DFT results

Formula & System & Theory & Remark & Result \\
\hline
amorphous multicomponent oxide with In, Ga and Zn cations in a mole ratio of 5:1:3 & O atom (of a hydroxyl; neighbours Zn at 2.04 Å (which has 5 O), In at 2.13 Å (6 O), In at 2.47 Å (4 O); H at 0.985 Å; 0.98 Å from the defect) at interstitial H (charge -1; as a hydroxyl; nearest metals Zn at 2.4 Å, In at 2.5 Å, In at 2.6 Å, In at 2.9 Å and In at 3.1 Å) & r2SCAN & not checked against measurements; a learned potential made the glass; it may ionize in a larger cell; metals trap two of the electrons, and in HSE06 such forms are almost never as stable as charge +1; includes a lasting rearrangement of the glass; without the cell's charged background, about 0.2 eV higher per unit of positive charge; with the core hole its sign may differ & initial-state O 1s core-level shift (CLS) from the mean O binding energy in the defect-free film 0.66 eV; O 1s BE shift (initial state only, same atom, defective minus pristine) 1.27 eV \\
non-crystalline In-Zn oxide of metal composition In:Zn = 1:3 & Zn atom (bonded to 4 O; 3.93 Å from the defect) (the higher in coupling of 2 such) at an O vacancy holding one H (charge +1; as H on metal; the missing O was bonded to 1 In and 3 Zn; nearest metals Zn at 1.9 Å, Zn at 1.9 Å, Zn at 2.5 Å, In at 2.7 Å and In at 3.3 Å) & LAK on r2SCAN geometries & such values missed their lab check; a learned potential made the glass; the structure isn't a minimum in HSE06 & C_Q(⁶⁷Zn) 19.5 MHz \\
oxygen vacancy near the a-Al$_2$O$_3$/a-InGaZn$_4$O$_7$ interface & 2.2 Å into the amorphous InGaZn4O7 from interface 1, at a site bonded to 4 Zn & HSE06 & one site in one model; shallow levels aren't counted; a lower structure may be missing & stable charge state at the VBM of amorphous InGaZn$_4$O$_7$ 2 e; stable charge state with the Fermi level at the conduction band minimum of a-InGaZn$_4$O$_7$ 0.00 e \\
zincite (zinc(II) oxide) & N–N complex ($\mathrm{N_{O}}$–$\mathrm{N_{O}}$), charge +2, C1 symmetry, local vibrational mode: the only one, mainly a stretch of N-N & r2SCAN & its lab check passed, but had no case like this; the structure may be metastable in r2SCAN; the structure changed as it relaxed & harmonic isotopic shift on replacing both ¹⁴N atoms of the defect with ¹⁵N -75.9 cm⁻¹ \\